First-principles data

Crystal & Symmetry & System & Method & Remark & Thermoelectric power at 900 K and a carrier density of 1e+18 cm⁻³ [μV/K] & Thermoelectric power at 900 K and a carrier density of 1e+19 cm⁻³ [μV/K] & Thermoelectric power at 900 K and a carrier density of 1e+20 cm⁻³ [μV/K] & Thermoelectric power at 900 K and a carrier density of 1e+21 cm⁻³ [μV/K] \\
\hline
Ba2Bi2Zn & Ibam & conduction electrons & r2SCAN + SOC & The undoped crystal's own electrons and holes change the coefficient by 10 μV/K or more up to 10²⁰ per cm³ at 300 K, up to 10²⁰ at 600 K and up to 10²¹ at 900 K, and the second set's often at heavier doping and lower temperature too. Those values, of which some even have their sign reversed, hang on the overlap, and on giving electrons and holes the same relaxation time. r2SCAN can close a real gap. HSE06 gives these bands no gap & 17 & 14 & -21 & -103 \\
Cs3Ta(O2)4 & I-42m & electrons & r2SCAN + SOC & - & -737 & -539 & -341 & -153 \\